DFT results

crystal  space group  case  theory  remark  calculated Eg [eV]  observed
Ga2In5AsSb6  R3m  -  HSE03  -  0.0  -
Ge2N2O  Cmc21  under biaxial strain of +1.6% in the (001) plane  HSE06  -  4.3  -
Y2H2O2SeS  Pm  with the lattice vectors of In2H2O2SeS  HSE06  -  3.3  -
In2AsN  P4/mmm  under 6 GPa  WC  -  0.0  -
lead silicide (PbSi2)  P2/m  with the lattice vectors of SnSi2  HSE06  -  0.0  -
RbCsSc2S4  P-6m2  -  TPSS  -  1.9  -
yttrium scandium aluminum silicide (YSc3Al4Si4)  Cm  -  HSE06  -  0.0  -
FeIr2Rh2 intermetallic  Cm  -  HSE06  not the ground state  0.0  -
rubidium thallium iodide (Rb2TlI3)  Immm  +1.5% equibiaxial strain in (001), other strain components zero  LDA  -  3.1  -
ordered PbSe0.2Te0.8  C2/m  -  HSE06  -  1.1  -
ordered Mg0.75Zn0.25O  P4/nmm  -  optB88-vdW  -  2.7  -
ordered Ba0.25Sr0.75ClBr  I4mm  -  HSE06  -  5.4  -
beta-cristobalite SiO2  I-42d  +1% [110] uniaxial strain  sX-LDA  -  7.3  unstrained SiO2 (quartz, P3121): band gap 9.0 eV (approximate)
yttrium cadmium indium oxide (YCdInO4)  R3m  with the lattice vectors of ScCdInO4  HSE06  -  2.7  -
Cu2MgGeTe4  I-42m  -  HSE06  -  1.0  -
RhPt5 intermetallic  P4/mmm  -  HSE06  -  0.0  -